Simulation summary

Calculations on tetragonal AgLiCs2Br3Cl (space group #99) with DFT (PBEsol) (remark: doubtful: the cell and its end members may not have kept one structure) yield an E_mix (ref. Cs2LiAgBr4 and Cs2LiAgCl4, both P4mm) of 0.602 meV/atom.
Calculations on orthorhombic AgLiCs2Br2Cl2 (space group #25) with DFT (r2SCAN) (remark: doubtful: the cell and its end members may not have kept one structure) yield an E_mix (ref. Cs2LiAgBr4 and Cs2LiAgCl4, both P4mm) of 10.39 meV/atom.